Calculated properties

Task: estimate the GGA-PBEsol result for Sc2In3 (No. 83).
Answer: mean atomic volume 22 A^3/atom

Q: What does r²SCAN give for a La3ZnO(010) slab (No. 74)?
A: The surface energy γ is 0.9 J/m^2.

Q: What does r²SCAN give for Y4N3 (No. 166)?
A: The electrical resistivity of a square nanowire 8 nm wide at 300 K (r2SCAN, with any SOC correction) is 42.5 uOhm cm, the r2SCAN Drude scattering time τ of electrons at 300 K, including any SOC correction is 20.4 fs, the phonon-limited electrical resistivity at 77 K from the Ziman formula is 2.26 uOhm cm, the ωp (r2SCAN + SOC correction, if any) is 2.84 eV, the relative increase in electron-phonon resistivity with temperature at 300 K in r²SCAN (spin-orbit correction included, if any) is 0.437 % per K and the resistivity anisotropy ρ_max/ρ_min (r2SCAN, with any spin-orbit correction) is 6.03.

Q: What does r2SCAN+rVV10 give for a TiW7(10-11) slab (No. 166)?
A: The work function Φ is 4.0 eV.

Task: estimate the r²SCAN result for BaMgTe2 (Pnma).
Answer: r2SCAN high-frequency relative permittivity 6.18

Task: estimate the HSE result for BaIn2Te4 (No. 66).
Answer: magnetization M 0.0 μB/atom

Q: What does anisotropic Eliashberg theory in r2SCAN give for beta1-trinickel silicide?
A: The anisotropic Eliashberg Tc (r2SCAN, with any spin-orbit correction) is 0.0 K.

Task: estimate the r²SCAN result for YTiO3F (No. 12).
Answer: density 4.16 g/cm3, energy above the convex hull of competing phases 38 meV atom⁻¹ and cohesive energy (E_coh) 6.78 eV per atom

Q: What does r²SCAN give for the (0001) surface of InGeSe3 (P-31m)?
A: The surface energy γ is 0.0 J/m^2.

Task: estimate the r²SCAN result for a Nb2Pd3Se8(010) slab (No. 55).
Answer: surface energy γ 0.2 J/m^2

Q: What does r2SCAN+U give for CaLaCoNbO6 (No. 7)?
A: The shear modulus G is 67 GPa and the modulus of elasticity is 177 GPa.

Task: estimate the r²SCAN result for quartz-type gallium arsenate.
Answer: heat of formation -1.6 eV per atom
In experiments on it, the formation enthalpy is -240.6 kcal/mol (298 K).

Q: What does HSE give for Ag2MgSnSe2S2 (No. 5)?
A: The computed VBM–CBM gap is 1.6 eV.

Q: What does r²SCAN give for LaMg4Zn2 (No. 58)?
A: The shear modulus G is 21 GPa and the modulus of elasticity is 54 GPa.

Task: estimate the r²SCAN result for Zn2VN3 (No. 36).
Answer: lattice contribution to the thermal conductivity along a at 300 K (Boltzmann transport, r2SCAN functional) 27.19 W/(m·K), lattice thermal conductivity along the b axis at 300 K (BTE, r2SCAN) 27.05 W/(m·K), c-axis lattice thermal conductivity at 300 K from the Boltzmann transport equation with r2SCAN 28.70 W/(m·K), Λ50 at 300 K (phonon BTE, r2SCAN) 292.1 nm, lattice contribution to the thermal conductivity at 300 K (directional average, single isotope per element, r2SCAN + BTE) 28.63 W/(m·K) and Γ_4ph/Γ_total of heat-carrying phonons at 300 K (r2SCAN, BTE) 6.0 %

Task: estimate the r2SCAN+rVV10 result for ZrSeS (No. 156).
Answer: density 4.62 g/cm3, energy above the convex hull of competing phases 0 meV atom⁻¹ and cohesive energy (E_coh) 5.60 eV per atom

Task: estimate the r2SCAN+rVV10 result for LaCu2In2 (C2/m).
Answer: heat of formation -0.4 eV per atom

Task: estimate the r²SCAN result for tin diselenide (SnSe2) (No. 43).
Answer: magnetization M 0.0 μB/atom

Task: estimate the r²SCAN result for TlAgO2 (No. 166).
Answer: heat of formation -0.6 eV per atom

Task: estimate the HSE result for TlNbO4 (P2/c).
Answer: computed min. direct gap 3.68 eV and computed Eg (with SOC) 3.56 eV

Task: estimate the r2SCAN+U result for BaCuO2(O2) (No. 2).
Answer: largest atomic magnetic moment 0.33 Bohr magnetons and saturation magnetic polarisation Js 0.00 T

Task: estimate the r²SCAN result for Li4PbO4 (Cmcm).
Answer: magnetization M 0.0 μB/atom

Task: estimate the an independent-particle absorption spectrum (r2SCAN, shifted to HSE06's gap) result for Bi4MgTe7 (P-3m1).
Answer: computed offset of the absorption edge above Eg 0.18 eV

Task: estimate the r²SCAN result for Hf3SiC2 (No. 194).
Answer: magnetization M 0.0 μB/atom

Task: estimate the r2SCAN, static, by perturbation theory result for Ag2SiO3 (Cmc21).
Answer: static powder d_eff 7.967 pm/V and largest static nonlinear optical coefficient d for parallel polarisations 9.70 pm/V

Q: What does r²SCAN give for CaLa4N4 (No. 87)?
A: The density is 5.91 g/cm3, the energy above the convex hull of competing phases is 33 meV atom⁻¹, the cohesive energy (E_coh) is 5.43 eV per atom and the total DOS at the Fermi energy is 0.26 per eV per atom.

Task: estimate the r²SCAN result for CaY2S3 (No. 164).
Answer: mean atomic volume 22 A^3/atom

Q: What does Boltzmann equation in the hybrid HSE06 give for SrAu2O4 (No. 88) (temperature: 300)?
A: The HSE06-BTE ⟨κl⟩ at 300 K is 13.33 W/(m·K), the lattice thermal conductivity along the least conductive direction at 300 K (BTE, HSE06) is 12.10 W/(m·K), the lattice thermal conductivity anisotropy ratio κ_max/κ_min at 300 K (BTE, HSE06) is 1.31, the HSE06-BTE average phonon linewidth normalized by frequency at 300 K is 1.02 % and the HSE06 BTE fraction of phonon thermal conductivity arising from intermode tunneling at 300 K is 1.72 %.

Task: estimate the r²SCAN result for a Ba3GeO4(100) slab (No. 31).
Answer: surface energy γ 0.3 J/m^2

Task: estimate the r²SCAN result for aeschynite-type calcium metatantalate.
Answer: r2SCAN high-frequency relative permittivity 4.55

Q: What does GGA-PBEsol give for V4W3Al (No. 47)?
A: The magnetization M is 0.0 μB/atom.

Q: What does GGA-PBEsol give for In5Bi3 (No. 140)?
A: The heat of formation is 0.0 eV per atom.